Calculated properties

crystal	symmetry	case	theory	DOS at E_F [states/eV per atom]	average Fermi velocity [10⁵ m/s]
rhombohedral ScAuNAs	R3m	under 3 GPa pressure	r²SCAN	0.558	5.295